DFT results

## methyl-functionalized amorphous SiO2 (model of SiOCH) with 2.8 Si-CH3/nm² and 1.4 OH/nm², reaction O-[C4H12NSi]* + HfCl4 → O-HfCl3* + [C4H12NSi]Cl at a full inhibitor layer of bis(dimethylamino)dimethylsilane (bound by SiMe2(NMe2)2 + H* → SiC4H12N* + C2H7N; 0.7 per nm²), 1.45 nm² surface unit cell, gas-phase pressure of 10 Pa
transition-state theory on optB88-vdW//r2SCAN+rVV10 results
remark: not checked against measurements; one patch of a glass that a learned potential made; the slab may have a lower form; with estimated vibrations
log10 of the net turnover frequency in s⁻¹ at 150 °C, neglecting competing reactions: -14.6
log10 of the net turnover frequency in s⁻¹ at 250 °C, neglecting competing reactions: -11.8
log10 of the net turnover frequency in s⁻¹ at 350 °C, neglecting competing reactions: -9.9

## clean W(110), reaction Hf(NMe2)4 → C8H23HfN4* + H* (by C-H scission; Hf(NMe2)4 = tetrakis(dimethylamido)hafnium) at a full inhibitor layer of pyridine (bound by pyridine → C5H4N* + ½ H2; 4.7 per nm²), 1.48 nm² surface unit cell, gas-phase pressure of 10 Pa
transition-state theory on optB88-vdW//r2SCAN+rVV10 results
remark: not checked against measurements; assumes that the H is carried off; the inhibitors move aside, over an unknown barrier; with estimated vibrations
log10 of the net turnover frequency in s⁻¹ at 150 °C, neglecting competing reactions: -23.8
log10 of the net turnover frequency in s⁻¹ at 250 °C, neglecting competing reactions: -20.5
log10 of the net turnover frequency in s⁻¹ at 350 °C, neglecting competing reactions: -18.3

## a-HfO2 slab with 6.7 surface OH per nm², reaction O-H* + HfCp(NMe2)3 → O-Hf(C5H5)(NMe2)2* + HNMe2 (HfCp(NMe2)3 = (cyclopentadienyl)tris(dimethylamido)hafnium) at a full inhibitor layer of butanoic acid (bound by nPrCOOH + OH* → C4H7O2* + H2O; 5.0 per nm²), less one molecule per cell,, 1.19 nm² surface unit cell, gas-phase pressure of 10 Pa
transition-state theory on rev-vdW-DF2//r2SCAN+rVV10 results
remark: not checked against measurements; a surface atom is drawn up, over an unknown barrier; an unconfirmed saddle; one patch of a glass that a learned potential made; with estimated vibrations
log10 of the net turnover frequency in s⁻¹ at 150 °C, neglecting competing reactions: -18.4
log10 of the net turnover frequency in s⁻¹ at 250 °C, neglecting competing reactions: -15.8
log10 of the net turnover frequency in s⁻¹ at 350 °C, neglecting competing reactions: -14.0

## a-Al2O3 slab with 7.2 surface OH per nm², reaction FC6H4NH2* → FC6H4NH2 at a full inhibitor layer of FC6H4NH2 (bound by FC6H4NH2 + OH* → C6H5NF* + H2O; 3.6 per nm²), 1.11 nm² of surface per supercell
transition-state theory on rev-vdW-DF2//r2SCAN+rVV10 results
remark: r2SCAN+rVV10 missed its lab check on layers' densities and losses; no saddle was found; one patch of a glass that a learned potential made; the loss may only thin the layer; the slab has a lower form; with estimated vibrations
log10 of the net turnover frequency in s⁻¹ at 150 °C, neglecting competing reactions: 4.9
log10 of the net turnover frequency in s⁻¹ at 250 °C, neglecting competing reactions: 7.6
log10 of the net turnover frequency in s⁻¹ at 350 °C, neglecting competing reactions: 9.4
log10 of the net turnover frequency in s⁻¹ at 450 °C, neglecting competing reactions: 10.7

## a-Si3N4 with 4.3 NH2/nm² and 4.3 NH/nm², reaction N-H* + HfCl4 → N-HfCl3* + HCl at a full inhibitor layer of acetylacetone (enol) (bound by Hacac + NH2* → C5H7O2* + NH3; 3.4 per nm²), less one molecule per cell,, 1.16 nm² surface unit cell, gas-phase pressure of 10 Pa
transition-state theory on ωB97M-V//r2SCAN+rVV10 results
remark: not checked against measurements; from a constrained structure, not a true saddle; its edge-sharing tetrahedra may be unusually reactive; one patch of a glass that a learned potential made; the separated products may be too high; the slab has a lower form; with estimated vibrations
log10 of the net turnover frequency in s⁻¹ at 150 °C, neglecting competing reactions: -4.9
log10 of the net turnover frequency in s⁻¹ at 250 °C, neglecting competing reactions: -1.0
log10 of the net turnover frequency in s⁻¹ at 350 °C, neglecting competing reactions: -0.1

## clean Ru(0001), reaction HfCp2Cl2 → Hf(C5H5)2Cl* + Cl* (HfCp2Cl2 = dichlorobis(cyclopentadienyl)hafnium) at a full inhibitor layer of butanethiol (bound by BuSH → C4H9S* + ½ H2; 5.7 per nm²), less one molecule per cell,, 1.57 nm² surface unit cell, gas-phase pressure of 10 Pa
transition-state theory on r2SCAN+rVV10 results
remark: not checked against measurements; a product has no bond to the surface, and might desorb; its electronic state is in doubt; the product can fall back, so it assumes a further step that takes 1 s; with estimated vibrations
log10 of the net turnover frequency in s⁻¹ at 150 °C, neglecting competing reactions: -22.4
log10 of the net turnover frequency in s⁻¹ at 250 °C, neglecting competing reactions: -18.6
log10 of the net turnover frequency in s⁻¹ at 350 °C, neglecting competing reactions: -17.2